Computed values

| compound | system | method | remark | result |
|---|---|---|---|---|
| gaseous Ir(NMe2)2 | name: bis(dimethylamido)iridium | CCSD(T)//ωB97X-D3(BJ) | not checked against measurements; a ground state's spin is unsure | adiabatic ionisation energy 7.22 eV |
| gaseous Sc(NEtMe)(OH) | name: (ethylmethylamido)(hydroxo)scandium | ωB97M-V//ωB97X-D3(BJ) | not checked against measurements | adiabatic ionisation energy 5.24 eV |
| gaseous ReOF4 | name: tetrafluorooxorhenium | CCSD(T)//ωB97X-D3(BJ) | not checked against measurements | adiabatic ionisation energy 10.53 eV; vertical first electron affinity 2.43 eV; adiabatic electron affinity (AEA) 2.89 eV; VDE (anion) 3.33 eV |
| gaseous V(NtBu)F3 | name: (tert-butylimido)trifluorovanadium | r²SCAN-D4//ωB97X-D3(BJ) | not checked against measurements; the double hybrid and the other functionals disagree; the ion is at best metastable | adiabatic ionisation energy 9.55 eV |
| gaseous Cr(CO)4(NH3) | name: amminetetracarbonylchromium | B2GP-PLYP-D3(BJ)//ωB97X-D3(BJ) | not checked against measurements; the double hybrid and the other functionals disagree; a ground state's spin is unsure; spin-contaminated; this method's vertical and adiabatic electronic energies are in an impossible order, so at least one is poor | adiabatic ionisation energy 8.35 eV |
| gaseous SeCl(NMe2) | name: chloro(dimethylamido)selenium | PBE0-D3(BJ)//ωB97X-D3(BJ) | not checked against measurements; the ion is at best metastable | adiabatic ionisation energy 8.01 eV |
| gaseous SbCl2(OtBu) | name: (tert-butoxo)dichloroantimony | PBE0-D3(BJ)//ωB97X-D3(BJ) | not checked against measurements; the ion is at best metastable | adiabatic ionisation energy 9.18 eV |
| gaseous Sn(MeCp) | name: (methylcyclopentadienyl)tin | ωB97M-V//ωB97X-D3(BJ) | not checked against measurements | adiabatic ionisation energy 4.98 eV |